First-principles data

## amorphous Ga-Zn oxide (Ga:Zn = 1:5), Ga atom (bonded to 4 O at 1.81 to 1.91 Å), defect-free, quenched sample 1
HSE06 on r2SCAN geometries results
remark: such values missed their lab check; a learned potential made the glass
quadrupole coupling C_Q of ⁷¹Ga: 15.1 MHz